Simulation summary

| compound | space group | method | Fröhlich coupling α of the more strongly coupled carrier, with r2SCAN's phonons |
|---|---|---|---|
| CaAl2Se4 | Cccm | r²SCAN's bands and phonons, by Fröhlich's formula | 1.7 |